Computed values

We ran DFT-HSE06 on a Hg_Ga center in monoclinic Ga2O3 (charge +1, spin 1, on the Ga site with 6 O at a mean 2.00 Å, about Cs symmetry, nucleus: Hg with 6 O at 2.09 to 2.20 Å, part of the defect and with the most spin) (remark: the isotropic part lacks core polarization) and found that its smallest-magnitude principal value of the ¹⁹⁹Hg hyperfine tensor is -1686 MHz, its intermediate-magnitude principal value of the ¹⁹⁹Hg hyperfine tensor is -1692 MHz and its ¹⁹⁹Hg hyperfine tensor eigenvalue of largest absolute value is -1743 MHz.